Task: estimate the MS2 result for Nb5MoC3B3 (No. 156) (at 7.5 GPa).
Answer: computed band-gap energy 0.00 eV

Task: estimate the HSEsol result for LiCuO (Cmme).
Answer: computed band-gap energy 2.34 eV

Q: What does SCAN give for C15 TaV2 (Fd-3m)?
A: The computed band-gap energy is 0.00 eV.
Experimentally, TaV2 (Fd-3m) has a band gap of 0 eV (C-15, a metal, no gap).

Task: estimate the PBE0 result for Hg2SSe (P3m1) (+2% uniaxial strain along [0001]).
Answer: computed band-gap energy 0.52 eV

Q: What does PBE+U give for NiNaF3 (No. 221) (remark: doubtful)?
A: The computed band-gap energy is 0.00 eV.

Q: What does GGA-PBEsol give for InHgO (No. 123) (on the lattice of InNaO)?
A: The computed band-gap energy is 0.00 eV.

Q: What does DFT-LDA give for TiZr2O6 (No. 71)?
A: The computed band-gap energy is 1.76 eV.

Task: estimate the r²SCAN result for KBiGe2O6 (No. 121) (on the lattice of KBiHf2O6).
Answer: computed band-gap energy 0.47 eV

Task: estimate the PBE+D3(BJ) result for hcp Li (No. 194).
Answer: computed band-gap energy 0.00 eV
When Li (phase not stated) is measured, the band gap is 0 eV (a metal, no gap).

Q: What does GLLB-SC give for SnTi3Se8 (No. 81) (on the lattice of SnGe3Se8)?
A: The computed band-gap energy is 1.74 eV.

Q: What does HSE06@PBE give for CsAuBr2Cl (No. 8) (at 1 GPa) (remark: doubtful: the step to a band edge, which was taken from another method's bands, may not hold here)?
A: The computed band-gap energy is 0.35 eV.

Q: What does rSCAN give for RbBr (No. 221) (on the lattice of CsBr)?
A: The computed band-gap energy is 4.30 eV.
When unstrained RbBr (rocksalt, Fm-3m) is measured, the band gap is 7.4 eV.